HSE06 ΔSCF on r²SCAN+rVV10 geometries run on bare m-HfO2(-111) surface, Cl atom (in ClMoO2; bonded to Mo) of the adsorbed product of the step MoO2Cl2 → MoO2Cl* + Cl*, surface coverage 0.76 nm⁻² (remark: not checked against measurements; the product may have lower forms) finished: chemical shift ΔE_b of the chlorine 2p3/2 binding energy relative to chlorine bonded to molybdenum in MoO2Cl2 vapour = -1.57 eV
PBEsol ΔSCF on r²SCAN+rVV10 geometries run on clean Ru(0001) surface, Cl atom (bonded to 3 Ru of the surface) of reacted SiCl4 (split into Cl3Si (on Ru) and Cl (on Ru)), surface coverage 0.99 nm⁻² (remark: not checked against measurements; other products may be lower) finished: ΔE_B(Cl 2p3/2) relative to Si-bonded Cl in SiCl4 gas with the surface's pre-adsorption work function added = -2.59 eV
r²SCAN ΔSCF on r²SCAN+rVV10 geometries run on dried amorphous SiO2 surface with strained, exposed Si and a free OH density of 1.4 nm⁻², Cl atom (bonded to Mo, and to Si of the surface) of intact adsorbed MoOCl4, surface coverage 0.69 nm⁻² (remark: not checked against measurements; one small patch, and a learned potential made the glass; the surface is metastable, as it has a lower form; at best metastable, as a reacted form is lower) finished: chemical shift ΔE_b of the chlorine 2p3/2 binding energy relative to chlorine bonded to molybdenum in MoOCl4 vapour = 0.47 eV, initial-state component of the Cl 2p3/2 binding energy shift with respect to Cl bound to Mo in gaseous MoOCl4 = 0.95 eV, Cl 2p3/2 BE shift due to final-state effects, referenced to Cl bound to Mo in MoOCl4 vapor = -0.48 eV
HSE06 ΔSCF on r²SCAN+rVV10 geometries run on H-terminated Si(100)-(2×1) (one H per dimer atom), Cl atom (in BCl2; bonded to B; one of 2 alike) of the adsorbed product of the step Si-H* + BCl3 → Si-BCl2* + HCl, surface coverage 0.85 nm⁻² (remark: not checked against measurements; the product may have lower forms) finished: chemical shift ΔE_b of the chlorine 2p3/2 binding energy relative to chlorine bonded to boron in BCl3 vapour = -2.16 eV